Computed values

ωB97M-V//r2SCAN+rVV10 predicts that the ligand transfer F* + Sn(acac)2 → acac* + SnF(acac), which hands acac to a top Al atom (originally bonded to 6 F) on α-AlF3(01-12) at its sixfold site (1.92 nm² cell) (remark: r2SCAN+rVV10 missed its lab check on barriers; a lower path may exist; the saddle may be that of another motion) has an Ea (relative to an intermediate) of 1.31 eV, a TS energy relative to separated reactants of -1.25 eV and an Ea,rev (from the adsorbed products) of 2.54 eV.
r2SCAN+rVV10 predicts that the reaction SiH(NMe2)3 → SiH(NMe2)2* + NMe2* (dissociative adsorption) on adsorbate-free α-quartz SiO₂(0001) slab capped by siloxane linkages (A_cell = 1.44 nm²) (remark: this method missed its lab check on barriers; may be largely strain) has an activation energy from the adsorbed state of 3.58 eV, an ETS relative to the separated reactants of 3.09 eV and an overall Ea (max. rise from any state to a later state) of 3.58 eV.
RPBE//r2SCAN+rVV10 predicts that the etch step *TiF3 + HF(g) → *TiF3-F + H (on 1 OH) (HF splitting its H-F bond; once the site has reacted with 3 HF) on bare anatase TiO2(001) (1.28 nm² cell) (remark: not checked against measurements; the surface is metastable, as it has a lower form) has an activation energy from the adsorbed state of 0.19 eV, a TS energy relative to separated reactants of 0.03 eV and an energy barrier for the back reaction of 0.18 eV.
r2SCAN+rVV10 predicts that the reaction MoF6 → MoF5* + F* (dissociative adsorption) on bare Cu(111) (0.88 nm² cell) (remark: this method missed its lab check on barriers; a higher saddle may lie on the way; its electronic state is in doubt; the path was followed in a higher electronic state) has an activation energy from the adsorbed state of 0.88 eV, a transition state energy with respect to the isolated reactants of -0.66 eV and an activation energy for the back reaction of 0.22 eV.
RPBE//r2SCAN+rVV10 gives the reaction O-AlMeCl* + H2O → O-AlCl(OH)* + CH4 (co-reactant's ligand exchange; following O-H* + AlMe2Cl → O-AlMeCl* + CH4; the grafted Al is bonded to two O and one OH of the surface) on hydroxylated monoclinic HfO₂(001) surface bearing 7.6 bridging OH per nm² (A_cell = 1.06 nm²) (remark: r2SCAN+rVV10 missed its lab check on barriers; the barrier may be largely the molecule's release from another site) an activation energy from the adsorbed state of 1.03 eV, an ETS relative to the separated reactants of 0.69 eV and an Ea,rev (from adsorbed products) of 2.00 eV.
r2SCAN+rVV10 gives the reaction Si-H* + FeCp2 → Si-Fe(C5H5)* + CpH (ligand exchange on a hydrogen-ended surface) on dimerized Si(100)-(2×1), θ(H) = 1 ML, one H on every dimer atom (in-plane supercell area 1.18 nm²) (remark: not checked against measurements; a spin crossing wasn't calculated) an activation energy from the adsorbed state of 2.09 eV, a transition state energy with respect to the isolated reactants of 1.57 eV and a reverse barrier height with respect to an intermediate of 0.15 eV.
HSE06-D3(BJ)//r2SCAN+rVV10 gives the etch step (*Ge)2(*SiF)GeF + HF(g) → (*Ge)2GeF2 + *SiHF (HF breaking the Ge-Si dimer bond) on Si0.5Ge0.5(100)-(2×1), with one F on each dimer atom (1.22 nm² cell) (remark: r2SCAN+rVV10 missed its lab check on barriers; one random arrangement of the alloy) an activation energy from the adsorbed state of 1.72 eV.
r2SCAN+rVV10 gives the ligand transfer F* + SiHCl(CH3)2 → Cl* + SiHF(CH3)2, which hands Cl to a top Si atom (originally bonded to 3 N and 1 F) on F/NH-terminated β-Si₃N₄(0001) (6.0 F/nm², 6.0 NH/nm²) (1.50 nm² slab cell) (remark: this method missed its lab check on barriers) an activation energy from the adsorbed state of 2.28 eV, a TS energy relative to separated reactants of 1.76 eV, an Ea,rev (from the adsorbed products) of 1.98 eV and an overall activation energy with desorption included, taken as the largest climb from any state to a later one of 2.28 eV.
r2SCAN+rVV10 gives the ligand transfer F* + ZrCl4 → Cl* + ZrFCl3, which hands Cl to a top Li atom (originally bonded to 5 F) on LiF (100) surface (1.18 nm² slab cell) (remark: this method missed its lab check on barriers; no saddle was found) an activation energy from the adsorbed state of 1.09 eV.
r2SCAN+rVV10 gives the etch step CF4(g) → CF3 (near the surface, with no covalent bond to it) + F (on 1 Cu), with the surface's Cu-Cu and Cu-Cu formed (CF4 breaking its C-F bond) on bare Cu2O(111) (1.24 nm² cell) (remark: not checked against measurements; the surface is metastable, as it has a lower form) an activation energy from the adsorbed state of 1.60 eV, a barrier height relative to the separated reactants of 1.31 eV, an energy barrier for the reverse reaction of 0.10 eV and an overall reaction barrier, taken as the greatest climb from any state to one after it of 1.60 eV.
RPBE//r2SCAN+rVV10 predicts that the etch step (*Ge)2Ge(OH)2 + HF(g) → (*Ge)GeF(OH)2 + *GeH (HF breaking the Ge-Ge back bond; once the site has reacted with 1 H2O) on H-terminated Ge(111) (one H per surface Ge atom) (A_cell = 1.25 nm²) (remark: r2SCAN+rVV10 missed its lab check on barriers; a higher saddle may lie on the way) has an activation energy from the adsorbed state of 1.87 eV, a barrier height relative to the separated reactants of 1.49 eV and an energy barrier for the reverse reaction of 1.24 eV.
HSE06-D3(BJ)//r2SCAN+rVV10 gives the reaction AsH2C(CH3)3(g) + CH3* → AsHC(CH3)3* + CH4(g) (exchange with a surface group; the molecule's H atom bonds to the surface group's C atom, and the rest of the molecule stays on the surface) at a surface Ga atom on otherwise clean GaAs(111)A-2×2 (a neighbouring As bears H, 1.66 nm² cell) (remark: not checked against measurements) an activation energy from the adsorbed state of 1.15 eV, a transition state energy with respect to the isolated reactants of 0.02 eV and an activation energy of the reverse reaction starting from the adsorbed products of 1.43 eV.
r2SCAN+rVV10 gives the reaction Me* + H* → CH4 (ligand's removal by adsorbed hydrogen; following CH4 → Me* + H*) on bare Co(0001) (0.84 nm² cell) (remark: not checked against measurements; a higher saddle may lie on the way) an Ea of 1.24 eV and an activation energy of the reverse reaction starting from the adsorbed products of 0.88 eV.
ωB97M-V//r2SCAN+rVV10 predicts that the ligand transfer F* + Al(C2H5)3 → C2H5* + AlF(C2H5)2, which hands C2H5 to a top La atom (originally bonded to 9 F) on LaF₃ (0001) surface (1.33 nm² slab cell) (remark: r2SCAN+rVV10 missed its lab check on barriers; a higher saddle may lie on the way; a lower path may exist) has an activation energy from the adsorbed state of 1.61 eV, a TS energy relative to separated reactants of -0.10 eV, an Ea,rev (from the adsorbed products) of 0.31 eV and an overall activation energy with desorption included, taken as the largest climb from any state to a later one of 2.54 eV.
HSE06-D3(BJ)//r2SCAN+rVV10 predicts that the ligand transfer F* + TiCl4 → Cl* + TiFCl3, which hands Cl to a top Zr atom (originally bonded to 5 F and 3 O; already with 2 Cl in place of as many F) on fluorinated (-111) facet of m-ZrO₂ carrying 18.0 F per square nanometre (1.33 nm² slab cell) (remark: r2SCAN+rVV10 missed its lab check on barriers; a ligand has nearly transferred in the adsorbed state; a lower path may exist; other bonds change too; the products lie above the transition state; the saddle covers only part of the step; the starting surface has a lower form; the surface is metastable, as it has a lower form) has an activation energy from the adsorbed state of 0.23 eV.
r2SCAN+rVV10 predicts that the etch step *SnF + HF(g) → *SnF-F + H (on 1 O) (HF splitting its H-F bond; once the site has reacted with 1 HF) on bare rutile SnO2(110) (1.29 nm² cell) (remark: not checked against measurements; a barrierless path may exist; a higher saddle may lie on the way; sensitive to the slab's thickness) has an activation energy from the adsorbed state of 0.85 eV, a barrier height relative to the separated reactants of -0.35 eV and an energy barrier for the reverse reaction of 0.20 eV.
PBE0-D3(BJ) on r2SCAN+rVV10 geometries predicts that the reaction Si-N + CH3OH → Si-OCH3 + H-N of one molecule with one Si-N bond in Si₂N₂O with an amorphous structure (bond with min. ETS among those tested) (remark: barely checked against measurements; a learned potential made the glass; probably about 0.2 eV too low, to judge by coupled cluster on molecules; the attacked bond doesn't fully break; includes the molecule's move from another atom, where it may react more easily) has an E_act with respect to the molecule's most favorable state next to the bond of 1.07 eV.
r2SCAN+rVV10 gives the reaction In (adatom) + Si (top layer) → In (top layer) + Si (adatom) (an adatom's exchange into the top layer) on adsorbate-free Si(001)-(2×1) strained biaxially by +3.0% in the surface plane (in-plane supercell area 2.51 nm²) (remark: not checked against measurements; a bare dimer is flat rather than buckled in some state; a structure isn't fully relaxed; its electronic state is in doubt; on this stretched face a flat dimer may be lower) an Ea of 1.61 eV and an activation energy for the back reaction of 0.96 eV.
HSE06-D3(BJ)//r2SCAN+rVV10 gives the reaction Ga(CH3)3(g) → Ga(CH3)2* + CH3* (dissociative adsorption; Ga(CH3)2 goes to the Bi atom and CH3 to the Ga atom) at two bonded surface atoms (bare Ga and bare Bi) on clean GaAs (110) (in-plane supercell area 1.35 nm²) (remark: r2SCAN+rVV10 missed its lab check on barriers; a barrierless path may exist) an activation energy from the adsorbed state of 0.18 eV, a transition state energy with respect to the isolated reactants of -0.55 eV, an activation energy for the back reaction of 0.76 eV and an effective energy barrier (largest climb from any state to any later state on the path) of 0.18 eV.
RPBE//r2SCAN+rVV10 predicts that the reaction SiH2Cl2(g) → SiH2Cl* + Cl* (dissociative adsorption; SiH2Cl goes to the Ga atom and Cl to the N atom) at two top atoms that face each other across a trough (bare Ga and bare N) on clean GaN(10-10) (1.32 nm² cell) (remark: r2SCAN+rVV10 missed its lab check on barriers; a lower path may exist) has an activation energy from the adsorbed state of 2.71 eV, a transition state energy with respect to the isolated reactants of 2.92 eV, an activation energy for the back reaction of 0.87 eV and an effective energy barrier (largest climb from any state to any later state on the path) of 2.92 eV.
RPBE//r2SCAN+rVV10 predicts that the reaction O-H* + O-In(OH)2* → (O)2In(OH)* + H2O (condensation; following O-H* + InMe3 → O-InMe2* + CH4 and then O-InMe2* + H2O → O-InMe(OH)* + CH4 and then O-InMe(OH)* + H2O → O-In(OH)2* + CH4; the grafted In is bonded to one O and two OH of the surface) on α-Al₂O₃(0001) bearing 15.3 bridging OH per nm² (hydroxylated) (A_cell = 1.37 nm²) (remark: not checked against measurements) has an Ea of 0.77 eV, an Ea,rev (from adsorbed products) of 0.18 eV and an effective barrier with desorption included (largest climb from any state to a later one along the reaction path) of 0.84 eV.
HSE06-D3(BJ)//r2SCAN+rVV10 gives the etch step (*C)3Si• + CHF3(g) → (*C)3SiF + CHF2(g) (the dangling bond taking F from CHF3) on 4H-SiC(0001), with one H on each top Si atom (0.98 nm² cell) (remark: this method missed its lab check on barriers; on the hexagonally stacked one of this polytype's two terraces; semilocal DFT tends to lower or remove radicals' barriers) an activation energy from the adsorbed state of 1.19 eV, a barrier height relative to the separated reactants of 1.05 eV, a reverse barrier height measured from the adsorbed product state of 2.29 eV and an effective barrier (largest energy rise from an earlier to a later state along the pathway, including desorption) of 1.19 eV.
rev-vdW-DF2//r2SCAN+rVV10 gives the reaction CH4(g) → CH3* + H* (dissociative adsorption; CH3 goes to the In adatom and H to the N rest atom) at an adatom and the nearest rest atom (bare In and bare N) on clean InN(000-1)-2×2 with In adatoms (1.30 nm² cell) (remark: r2SCAN+rVV10 missed its lab check on barriers; a spin crossing wasn't calculated) an activation energy from the adsorbed state of 0.58 eV, a transition state energy with respect to the isolated reactants of 0.42 eV, an activation energy for the back reaction of 2.44 eV and an effective energy barrier (largest climb from any state to any later state on the path) of 0.58 eV.
PBE0-D3(BJ) on r2SCAN+rVV10 geometries gives the reaction Si-O + HF → Si-F + H-O of one molecule with one Si-O bond in amorphous CaMgSi2O6 (at one 1.65 Å bond picked as typical, with the attacked Si bonded to 4 O, and the leaving O to 2 Si at an angle of 121° to the bond) (remark: barely checked against measurements; a learned potential made the glass; other bonds change too; probably about 0.2 eV too low, to judge by coupled cluster on molecules; the search is unsure in glasses with a metal; includes the molecule's move from another atom, where it may react more easily) an E_act with respect to the molecule's most favorable state next to the bond of 1.77 eV.